Computed values

formula, functional, remark, hopping rate per path in the easiest direction at 25 °C [s⁻¹], hopping rate per path in the easiest direction at 100 °C [s⁻¹], hopping rate per path in the easiest direction at 250 °C [s⁻¹], hopping rate per path in the easiest direction at 400 °C [s⁻¹]
single Ru adatom on 3% biaxially tensile-strained Cu(111), transition-state theory on PBEsol with r²SCAN+rVV10's prefactor, "not checked against measurements; only a scale, as the barrier is under 3 kT", 1e+12, 1.2e+12, 1.3e+12, 1.4e+12